First-principles data

Gd2(CN2)NI [Cmmm]; r2SCAN; cell volume per atom: 17.5 Å^3/atom
trigonal barium iron aluminum fluoride Ba2Fe2AlF11 [P32, no. 145]; r2SCAN+U shifted to the HSE06 gap; ordinary refractive index at 589 nm: 1.54; refractive index along the c axis at 589 nm: 1.53
monoclinic SrLaMnFeO6 [Cm, no. 8]; r2SCAN+U; energy above hull (E_hull): 0.0 meV atom⁻¹; crystallographic density Dx: 6.21 g cm⁻³
AgNb2F12 [P-1]; r2SCAN+rVV10; n(Ag 4d) per atom summed over filled states: 9.2; occupied Ag 4d band centre relative to the VBM: -1.92 eV; n(Nb 4d) per atom summed over filled states: 2.2; occupied Nb 4d band centre relative to the VBM: -4.37 eV; n(F 2p) per atom summed over filled states: 5.5; occupied F 2p band centre relative to the VBM: -2.91 eV